Calculated properties

compound; functional; remark; result
CH3C + O → CH2C + OH reaction with all species adsorbed on Mo(321); rev-vdW-DF2; -; "r(C···H) of the scissile bond in the transition structure 1.54 Å; r(H···O) of the newly forming bond in the transition structure 1.24 Å; magnitude of the imaginary frequency at the transition state in the rigid-slab approximation 1416 cm⁻¹; transition-state net Bader charge of the adsorbate -1.88 e; zero-point energy contribution to the forward activation barrier -0.12 eV"
cyclo[CH2CH2CH2CH2CHCH]* → cyclo[CH2CH2CH2CHCHCH]* + H* on Ru(10-11); rev-vdW-DF2; -; "r(C···H) of the scissile bond in the transition structure 1.45 Å; magnitude of the imaginary frequency at the transition state in the rigid-slab approximation 732 cm⁻¹; transition-state net Bader charge of the adsorbate -0.24 e; zero-point energy contribution to the forward activation barrier -0.11 eV"
reaction Ir(Cp)* + O* → Ir(cyclo[CCHCHCHCH])* + OH* on Ir(211); rev-vdW-DF2; -; "r(C···H) of the scissile bond in the transition structure 1.42 Å; r(H···O) of the newly forming bond in the transition structure 1.18 Å; magnitude of the imaginary frequency at the transition state in the rigid-slab approximation 1220 cm⁻¹; transition-state net Bader charge of the adsorbate -0.47 e; zero-point energy contribution to the forward activation barrier -0.11 eV"
CHCHCHCHCHO + O → CHCHCHCHCO + OH reaction with all species adsorbed on Rh(111); rev-vdW-DF2; a lower path, on which other bonds change too, may exist; "r(C···H) of the scissile bond in the transition structure 1.52 Å; r(H···O) of the newly forming bond in the transition structure 1.21 Å; magnitude of the imaginary frequency at the transition state in the rigid-slab approximation 1623 cm⁻¹; transition-state net Bader charge of the adsorbate -1.21 e; zero-point energy contribution to the forward activation barrier -0.21 eV"